DFT results

Al2MnS2Se2 (space group P1) by hybrid DFT (HSE06) (remark: without LO-TO splitting) -> maximum zone-center phonon frequency (no LO-TO splitting) 431 cm-1
CdMg3S3Te (space group R3m), -1% uniaxial deformation along [11-20] by r2SCAN50 -> theoretical E_gap 4.9 eV
CsRbTe (space group P4/nmm) by DFT (r2SCAN) -> volume 56 Å3/atom
CaCd4O6Sr (space group C2) by MACE-MPA-0+D3(BJ) (machine-learned potential) -> volume 14 Å3/atom
TiNbGe (space group I4/mmm), on the lattice of TiVGe by hybrid DFT (HSE06) -> theoretical E_gap 0.0 eV
YNbO4 (yttrium orthoniobate) (space group P2/c), pressure: 5 GPa by DFT (r2SCAN) -> cell length a 5.069 Å, unit cell dimension b 5.353 Å, length of lattice vector c 5.269 Å, density 5.736 g/cm3, mean NN distance 1.959 Å, smallest first-neighbour distance of oxygen 1.852 Å; vs experiment: YNbO4 (β-fergusonite, C2/c) at ambient pressure: density = 5.57 g/cm³ (calculated from cell)
MnNi4 (space group I4/m) by HISS (remark: doubtful: it relaxed to a cell whose proportions differ from the given one's by over 8%) -> theoretical E_gap 0.0 eV
AlCuTi2 (space group P4/mmm) by hybrid DFT (HSE06) (remark: doubtful: a missing or small moment may come from starting with too little spin, or none) -> heat of formation -0.2 eV/atom